At the r2SCAN shifted to the HSE06 gap level, SrBiGaO$_{5}$ (C2/c) shows a long-wavelength limit of the optical refractive index n$_{∞}$ of 2.00, an ε$_{inf}$ of 4.01, an index of refraction n for 589 nm light of 2.10, a long-wavelength Δn of 0.032, an optical birefringence at 589 nm of 0.053 and a direct absorption onset at α = 1 μm⁻¹ of 2.87 eV. At the r2SCAN+rVV10 level, La4AuAsTe2 (P2/m) shows a magnetic moment on the gold atom of 0.04 μB. According to r²SCAN, Mg$_{2}$AgAu (P4/mmm) has an E$_{f}$ of -0.41 eV atom⁻¹. According to r²SCAN, LaIr$_{4}$In$_{2}$Ge$_{4}$ (I$\bar{4}$2m) has an E$_{f}$ of -0.60 eV atom⁻¹. According to r2SCAN+U, Fe$_{3}$B$_{7}$O$_{14}$ (Cc) has a ΔE$_{hull}$ of 0.0 meV atom⁻¹ and a theoretical density of 3.54 g/cm3. According to r²SCAN, Sr$_{2}$NiPt$_{3}$Ge$_{4}$ (P$\bar{4}$m2) has a ρλ along the worst axis of 45.6 ×10⁻¹⁶ Ω m². At the r²SCAN level, La$_{6}$N$_{3}$SeS$_{2}$ (C2/m) shows an ε″ (interband, 0.5 eV) of 4.8, an ε″ (interband, 0.75 eV) of 22, an ε″ (interband, 1 eV) of 11, an ε″ (interband, 1.25 eV) of 5.0, an ε″ (interband, 1.5 eV) of 2.5 and an ε″ (interband, 2 eV) of 1.0. At the r²SCAN level, Ca$_{2}$NiPt$_{3}$Al$_{4}$ (P$\bar{4}$m2) shows a small-sphere absorption in water over the 400–700 nm range of 26 μm²/μm³ and a small-sphere absorption in water over the 700–1350 nm range of 4.2 μm²/μm³. According to r2SCAN+rVV10, Y$_{3}$MgC$_{3}$ (Pmma) has an average Y Bader charge of 1.67 e, an average Mg Bader charge of -0.17 e and an average C Bader charge of -1.62 e. At the r²SCAN level, HfPd6Pt5 (Immm) shows a number of 5d electrons per hafnium atom in filled states of 2.7, a DOS-weighted average of E − E$_{F}$ over occupied Hf 5d states of -3.46 eV, a number of 4d electrons per palladium atom in filled states of 9.3, a DOS-weighted average of E − E$_{F}$ over occupied Pd 4d states of -2.85 eV, a number of 5d electrons per platinum atom in filled states of 9.0 and a DOS-weighted average of E − E$_{F}$ over occupied Pt 5d states of -3.05 eV. At the r²SCAN level, tetragonal URu2Si2 (No. 139) shows a Re(ε) at 633 nm of 7.7 and an imaginary permittivity ε″ at 633 nm of 19. At the r2SCAN+U level, FeAl$_{2}$(PO$_{4}$)$_{3}$ (P1) shows an E$_{f}$ of -2.69 eV atom⁻¹. According to r2SCAN+U, Mn$_{2}$ZrNbO$_{8}$ (Cmmm) has an E$_{f}$ of -2.63 eV atom⁻¹. At the r2SCAN+rVV10 level, C14H12O4S (Cc) shows a number of 3p electrons per sulfur atom in filled states of 1.5 and an occupied S 3p band center relative to the valence band maximum of -7.29 eV. According to r²SCAN, Sr$_{2}$CuGa (P2$_{1}$/m) has an unsigned quadrupole coupling constant (QCC) of Ga of 21.2 MHz and a highest Ga NQR frequency of 12.1 MHz. At the r²SCAN level, Ba5Sr2Ca4 (C2/m) shows a V/N of 56.5 Å³/atom.